With r²SCAN on r²SCAN+rVV10 geometries, we obtain for a free-standing (101) film of 6 cation layers cut from tetragonal (P42/nmc) HfO2 (indexed on a 3.6 × 3.6 × 5.2 Å cell, bare, doped with 2 Dy for Hf and 1 O vacancy per 45 Å² cell, dopants in the outermost cation layer) (remark: not checked against measurements; the doped film is only metastable) a solution energy (taking up bixbyite Dy2O3 and giving off monoclinic HfO2) of -0.869 eV per Dy and a change in vacuum-level offset upon doping (face nearer the dopants minus far face) of -0.08 eV.